{"compound": "monoclinic Ir2La2Ge", "space_group": "C2/c", "method": "DFT-r2SCAN", "ε2 at 0.5 eV excluding the intraband (Drude) term": 55, "ε2 at 0.75 eV excluding the intraband (Drude) term": 38, "ε2 at 1 eV excluding the intraband (Drude) term": 33, "ε2 at 1.25 eV excluding the intraband (Drude) term": 27, "ε2 at 1.5 eV excluding the intraband (Drude) term": 23, "ε2 at 2 eV excluding the intraband (Drude) term": 18}
{"compound": "monoclinic Au2Pd8Te", "space_group": "C2/m", "method": "DFT-r2SCAN", "ε2 at 0.5 eV excluding the intraband (Drude) term": 102, "ε2 at 0.75 eV excluding the intraband (Drude) term": 63, "ε2 at 1 eV excluding the intraband (Drude) term": 44, "ε2 at 1.25 eV excluding the intraband (Drude) term": 34, "ε2 at 1.5 eV excluding the intraband (Drude) term": 28, "ε2 at 2 eV excluding the intraband (Drude) term": 20}
{"compound": "cubic Sn12Au4Sr", "space_group": "Im-3", "method": "DFT-r2SCAN", "ε2 at 3 eV excluding the intraband (Drude) term": 15, "ε2 at 5 eV excluding the intraband (Drude) term": 4.5}
{"compound": "orthorhombic Zn5Ge", "space_group": "Cmmm", "method": "DFT-r2SCAN", "ε2 at 3 eV excluding the intraband (Drude) term": 8.3, "ε2 at 5 eV excluding the intraband (Drude) term": 2.0}
{"compound": "tetragonal InAu2Er2", "space_group": "P4/mbm", "method": "DFT-r2SCAN", "ε2 at 3 eV excluding the intraband (Drude) term": 12, "ε2 at 5 eV excluding the intraband (Drude) term": 5.1}
{"compound": "orthorhombic CoNb2B2", "space_group": "Immm", "method": "DFT-r2SCAN", "ε2 at 0.5 eV excluding the intraband (Drude) term": 90, "ε2 at 0.75 eV excluding the intraband (Drude) term": 70, "ε2 at 1 eV excluding the intraband (Drude) term": 48, "ε2 at 1.25 eV excluding the intraband (Drude) term": 33, "ε2 at 1.5 eV excluding the intraband (Drude) term": 27, "ε2 at 2 eV excluding the intraband (Drude) term": 21}
{"compound": "cubic YSrB12", "space_group": "Fm-3m", "method": "DFT-r2SCAN", "ε2 at 0.5 eV excluding the intraband (Drude) term": 9.0, "ε2 at 0.75 eV excluding the intraband (Drude) term": 18, "ε2 at 1 eV excluding the intraband (Drude) term": 4.6, "ε2 at 1.25 eV excluding the intraband (Drude) term": 1.9, "ε2 at 1.5 eV excluding the intraband (Drude) term": 1.1, "ε2 at 2 eV excluding the intraband (Drude) term": 0.88}
{"compound": "Mg2ZnGa3", "space_group": "Fmmm", "method": "DFT-r2SCAN", "ε2 at 0.5 eV excluding the intraband (Drude) term": 69, "ε2 at 0.75 eV excluding the intraband (Drude) term": 29, "ε2 at 1 eV excluding the intraband (Drude) term": 19, "ε2 at 1.25 eV excluding the intraband (Drude) term": 13, "ε2 at 1.5 eV excluding the intraband (Drude) term": 13, "ε2 at 2 eV excluding the intraband (Drude) term": 42}
{"compound": "trigonal Zr3HfAs2P2", "space_group": "P3m1", "method": "DFT-r2SCAN", "ε2 at 0.5 eV excluding the intraband (Drude) term": 50, "ε2 at 0.75 eV excluding the intraband (Drude) term": 40, "ε2 at 1 eV excluding the intraband (Drude) term": 34, "ε2 at 1.25 eV excluding the intraband (Drude) term": 28, "ε2 at 1.5 eV excluding the intraband (Drude) term": 23, "ε2 at 2 eV excluding the intraband (Drude) term": 17}
{"compound": "NbWMo2", "space_group": "P4/mmm", "method": "DFT-r2SCAN", "ε2 at 3 eV excluding the intraband (Drude) term": 22, "ε2 at 5 eV excluding the intraband (Drude) term": 21}
{"compound": "orthorhombic Al3Au4Mg2", "space_group": "Cmce", "method": "DFT-r2SCAN", "ε2 at 3 eV excluding the intraband (Drude) term": 13, "ε2 at 5 eV excluding the intraband (Drude) term": 3.8}
{"compound": "Ag2CdGeO4", "space_group": "I-4", "method": "DFT-r2SCAN", "ε2 at 0.5 eV excluding the intraband (Drude) term": 0.01, "ε2 at 0.75 eV excluding the intraband (Drude) term": 0.17, "ε2 at 1 eV excluding the intraband (Drude) term": 0.22, "ε2 at 1.25 eV excluding the intraband (Drude) term": 0.26, "ε2 at 1.5 eV excluding the intraband (Drude) term": 0.67, "ε2 at 2 eV excluding the intraband (Drude) term": 1.0}
{"compound": "tetragonal PtZnSr2O6", "space_group": "I4/m", "method": "DFT-r2SCAN", "ε2 at 3 eV excluding the intraband (Drude) term": 1.2, "ε2 at 5 eV excluding the intraband (Drude) term": 3.9}
{"compound": "rhombohedral Pd3Cu3Se8", "space_group": "R-3m", "method": "DFT-r2SCAN", "ε2 at 0.5 eV excluding the intraband (Drude) term": 35, "ε2 at 0.75 eV excluding the intraband (Drude) term": 29, "ε2 at 1 eV excluding the intraband (Drude) term": 23, "ε2 at 1.25 eV excluding the intraband (Drude) term": 24, "ε2 at 1.5 eV excluding the intraband (Drude) term": 25, "ε2 at 2 eV excluding the intraband (Drude) term": 20}
{"compound": "tetragonal GaIn3Rh4", "space_group": "P4/mmm", "method": "DFT-r2SCAN", "ε2 at 0.5 eV excluding the intraband (Drude) term": 27, "ε2 at 0.75 eV excluding the intraband (Drude) term": 35, "ε2 at 1 eV excluding the intraband (Drude) term": 23, "ε2 at 1.25 eV excluding the intraband (Drude) term": 19, "ε2 at 1.5 eV excluding the intraband (Drude) term": 17, "ε2 at 2 eV excluding the intraband (Drude) term": 14}
{"compound": "orthorhombic AuNi2Sc6", "space_group": "Immm", "method": "DFT-r2SCAN", "ε2 at 0.5 eV excluding the intraband (Drude) term": 64, "ε2 at 0.75 eV excluding the intraband (Drude) term": 41, "ε2 at 1 eV excluding the intraband (Drude) term": 34, "ε2 at 1.25 eV excluding the intraband (Drude) term": 31, "ε2 at 1.5 eV excluding the intraband (Drude) term": 28, "ε2 at 2 eV excluding the intraband (Drude) term": 17}